Compound	Symmetry	Theory	Result
BrCl2Cu2Tl	P21/m	r2SCAN+rVV10	mean Tl Bader volume 30.3 Å³; mean Cu Bader volume 12.9 Å³; mean Br Bader volume 30.0 Å³; mean Cl Bader volume 26.4 Å³
Hg3S2I2	Imma	r2SCAN+rVV10	mean Hg Bader volume 24.1 Å³; mean S Bader volume 28.1 Å³; mean I Bader volume 45.0 Å³